{"compound": "Al3MgLiH12", "space_group": "P21/c", "method": "DFT (r2SCAN)", "hole–LO-phonon Fröhlich coupling α_h": 6.61}
{"compound": "Cr2Bi6O15", "space_group": "Ccc2", "method": "DFT (r2SCAN)", "hole–LO-phonon Fröhlich coupling α_h": 8.81}
{"compound": "GaNbO4", "space_group": "C2/m", "method": "DFT (r2SCAN)", "hole–LO-phonon Fröhlich coupling α_h": 5.07, "h⁺ polaron binding energy [meV]": 443}
{"compound": "PtFeZr2Sb2", "space_group": "I-42d", "method": "DFT (r2SCAN)", "hole–LO-phonon Fröhlich coupling α_h": 0.510, "h⁺ polaron binding energy [meV]": 17, "polaron mass for holes [m0]": 1.6}
{"compound": "aluminogermanate sodalite Al3Na4Ge3O12Cl", "method": "DFT (r2SCAN)", "hole–LO-phonon Fröhlich coupling α_h": 15.1}
{"compound": "AlTeO3F", "space_group": "P21/c", "method": "DFT (r2SCAN)", "hole–LO-phonon Fröhlich coupling α_h": 4.16, "h⁺ polaron binding energy [meV]": 312}
{"compound": "LiGaCl4", "space_group": "P21/c", "method": "DFT (r2SCAN)", "hole–LO-phonon Fröhlich coupling α_h": 9.07}
{"compound": "TiBa2OF6", "space_group": "Cc", "method": "DFT (r2SCAN)", "hole–LO-phonon Fröhlich coupling α_h": 13.5}
{"compound": "ilmenite-type ZnGeO3", "space_group": "R-3", "method": "DFT (r2SCAN)", "hole–LO-phonon Fröhlich coupling α_h": 4.22, "h⁺ polaron binding energy [meV]": 324}
{"compound": "Ga4Sr3O9", "space_group": "P-1", "method": "DFT (r2SCAN)", "hole–LO-phonon Fröhlich coupling α_h": 13.6}